When the reaction CH2OH* → CH2* + OH* on Ru(10-15) is calculated with rev-vdW-DF2, the length of the breaking C-O bond in the transition state is 2.07 Å, the TS imaginary mode frequency with a frozen slab (absolute value) is 336 cm⁻¹, the net charge on the adsorbate at the saddle point (Bader partitioning) is -0.44 e and the ZPE(TS) − ZPE(reactant state) is -0.10 eV.